1. gas-phase reaction SiCl3I → SiCl3 + I: PBE0-D3(BJ) d(Si-I) to the leaving ligand in the reactant 2.411 Å, total Mayer-Wiberg bond order to the leaving ligand 0.98, compliance-based force constant of the bond that breaks 199 N/m, net Bader charge on the leaving group in the reactant -0.54 e, vertical electronic dissociation energy (unrelaxed fragments) 326 kJ/mol
2. gas-phase reaction SiMe3I → SiMe3 + I: PBE0-D3(BJ) d(Si-I) to the leaving ligand in the reactant 2.475 Å, total Mayer-Wiberg bond order to the leaving ligand 0.91, compliance-based force constant of the bond that breaks 164 N/m, net Bader charge on the leaving group in the reactant -0.66 e, vertical electronic dissociation energy (unrelaxed fragments) 370 kJ/mol